According to DFT (LDA), Ta3TiMo2Pt2 in I4mm has a volume per atom of 15.8 A^3/atom. According to SevenNet-0+D3(BJ) (machine-learned potential), Si2H2Cl4 in P21/c (external pressure of 2 GPa) (remark: without LO-TO splitting) has an ω_max(Γ) of 2085 cm^-1. According to rev-vdW-DF2, Hg2Sn2TeSSe2 in Cm has a formation energy from the elements of -0.21 eV/atom. According to hybrid DFT (HSE06), HfTaRu2O8 in C2/m has a theoretical band-gap energy of 0.00 eV. According to DFT-PBEsol, Mg3Y2LuN3O3 in C2/m has a Hill shear modulus of 119.0 GPa, an E_VRH of 286.1 GPa, a Hill-averaged Poisson ratio of 0.202, a longitudinal wave speed cL in a polycrystal of 7.402 km s⁻¹ and a transverse elastic wave velocity in the polycrystal of 4.524 km s⁻¹. According to DFT (LDA), MnBPb in P21/m (spins up-up-down-down) has a theoretical band-gap energy of 0.00 eV. At the HSE12s level, Sc4ZrLi5 in P4/mmm shows a D(E) averaged from about 0.2 eV below to about 0.2 eV above EF of 0.923 states/eV per atom. At the DFT (LDA) level, UNiGa5 in P4/mmm (remark: not the ground state) shows a D(E) averaged from about 0.2 eV below to about 0.2 eV above EF of 0.995 states/eV per atom and a near-EF spin polarization of 28.69 %. According to DFT (r2SCAN), In2Ga2N3As in P3m1 (under uniaxial strain of +0.8% in the [0001] direction) has a cell length a of 3.560 angstrom, a c-axis length of 11.79 angstrom, a mass density of 6.234 g/cm3, a nearest-neighbor distance averaged over all atoms of 2.072 angstrom, a d_min(N–first shell) of 1.940 angstrom and a longest N–X distance (X = first-shell neighbor) of 2.189 angstrom. According to B3PW91, tungsten oxytetrabromide in I4 (-2.25% equibiaxial strain in (001), other strain components zero) has a theoretical band-gap energy of 2.04 eV. At the PET-OMat-S (machine-learned potential) level, ZrIr2Co in P4/mmm (-2.4% (100) biaxial strain) shows a volume per atom of 14.5 A^3/atom. According to DFT-PBEsol, Y5Zr3N8 in R-3m (remark: without LO-TO splitting) has an ω_max(Γ) of 593 cm^-1. At the TM level, Pd3Cu3Sn2 in Pmmm shows a D(E) averaged from about 0.2 eV below to about 0.2 eV above EF of 0.413 states/eV per atom. At the DFT (r2SCAN) level, YPdGeSi in Cmcm shows a cell length a of 4.096 angstrom, a b of 17.32 angstrom, a c-axis length of 4.207 angstrom, a mass density of 6.589 g/cm3, a nearest-neighbor distance averaged over all atoms of 2.610 angstrom and a d_min(Si–first shell) of 2.414 angstrom. At the DFT-PBEsol level, HfTi4N5 in Immm shows a volume per atom of 9.8 A^3/atom. According to SevenNet-0 (machine-learned potential), BaTiRuO6 in P-31m has a volume per atom of 15.5 A^3/atom.